DFT results

According to r²SCAN, Sn-119 Mossbauer data on Sc<sub>6</sub>Co<sub>2</sub>Sn in Immm has a mean isomer shift δ with respect to CaSnO<sub>3</sub> or SnO<sub>2</sub> of 1.71 mm/s.